r2SCAN ΔSCF on r2SCAN+rVV10 geometries gives a surface Cu atom (bonded to O, and to Cl of the adsorbate; 0.6 Å below the adsorbate-free surface's top heavy atom) beside intact adsorbed SiMe3Cl on clean Cu$_{2}$O(111) (coverage 0.81 per nm²) (remark: its lab check passed, but had no case like this; another termination may be more stable; the surface is metastable, as it has a lower form; includes a rearrangement of the slab; at best metastable, as a reacted form is lower; less sure for a transition metal in a compound) a Cu 2p3/2 chemical shift referenced to the substrate's own Cu 2p3/2 line of 0.36 eV, an initial-state contribution to the Cu 2p3/2 core-level shift relative to the substrate peak of -0.26 eV and a final-state relaxation term in BE(Cu 2p3/2) − BE(substrate Cu 2p3/2) of 0.62 eV.